Compound	Method	Remark	Nearest Ir neighbor distance in the transition-state geometry of the most favorable hop [angstrom]	Height above the topmost atom of the clean surface at the saddle point of the lowest-barrier hop [angstrom]	Atoms-in-molecules (AIM) charge at the saddle point of the minimum-barrier hop [e]	abs(m$_{s}$) of the adatom from Hirshfeld partitioning, saddle point of the lowest-barrier hop [μ_B]
single Ni adatom on 1.5% biaxially tensile-strained Ir(111)	r²SCAN+rVV10	functionals disagree on its spin	2.36	1.85	0.35	1.02